Computed values

At the rev-vdW-DF2 level, BiTaNa₂O₆ (R3, no. 146) (+1.6% equibiaxial strain in (0001)) shows an energy relative to the unstrained structure of 3.901 meV/atom and an average in-plane stress (tensile positive) of 3.408 GPa.

According to PBEsol+D3(BJ)+SOC, wurtzite MgSe (-4.5% equibiaxial strain in (10-10)) has an energy relative to the unstrained structure of 17.97 meV/atom and an average in-plane stress (tensile positive) of -2.412 GPa.